Simulation summary

compound & space group & method & result \\
\hline
TaOBr$_{2}$Cl & C2/m & r²SCAN+SOC & valence-band spin splitting Δ$_{v}$ 0.00 meV; valence-band spin-splitting coefficient α 0.00 eV Å; CB spin splitting 0.00 meV; CB spin-splitting coefficient α 0.00 eV Å \\
NaGaSn2Cl6 & R3 & r²SCAN+SOC & valence-band spin splitting Δ$_{v}$ 4 meV; CB spin splitting 91 meV \\